At the DFT (r2SCAN) level, TiW4 (C2/m) (remark: the magnetic order is undecided) shows a net magnetization of 0.0 Bohr magnetons per atom.
At the r2SCAN+rVV10 level, Ba2AsCl (R-3m) shows a net magnetization of 0.0 Bohr magnetons per atom.
According to r2SCAN+rVV10, KAuSe (Cmcm) has a net magnetization of 0.0 Bohr magnetons per atom.
According to DFT (r2SCAN), Ho3AsS2 (Immm) (remark: 4f moments left out) has a net magnetization of 0.0 Bohr magnetons per atom.
According to hybrid DFT (HSE06), Ba3GaN3 (P63/m) has a net magnetization of 0.0 Bohr magnetons per atom.
According to DFT (r2SCAN), diyttrium tricarbide (I-43d) has a net magnetization of 0.0 Bohr magnetons per atom.
According to DFT (r2SCAN), Tm3Ir (Pnma) (remark: 4f moments left out) has a net magnetization of 0.0 Bohr magnetons per atom.
According to hybrid DFT (HSE06), ordered AlSb0.125As0.875 (F-43m) has a net magnetization of 0.0 Bohr magnetons per atom.
At the DFT (r2SCAN) level, MgTiIn2 (P4/mmm) shows a net magnetization of 0.0 Bohr magnetons per atom.
According to DFT (r2SCAN), YSc2O4 (Pm) has a net magnetization of 0.0 Bohr magnetons per atom.
According to optB86b-vdW, CuNbTe2 (P21/m) has a net magnetization of 0.0 Bohr magnetons per atom.
According to HSE06+D3, 1T-hafnium(IV) sulfide (P-3m1) has a net magnetization of 0.0 Bohr magnetons per atom.